Compound  System  Functional  Remark  Defect level (+2/+1) above E_V of 4H-SiC [eV]  ε(+2/+1) relative to the conduction band minimum of 4H-SiC, measured downward [eV]  Fermi level above the amorphous SiO2 VBM at which charge states +2 and +1 have equal formation energy [eV]  E_c − E(+2/+1), amorphous SiO2 [eV]
V_O near the SiO2/4H-SiC(1-100) interface  4.6 Å into the amorphous SiO2 from interface 2, at a site bonded to 2 Si  HSE06  one site in one model; not converged with the cell's size; this method missed its lab check  1.74  1.40  4.11  3.36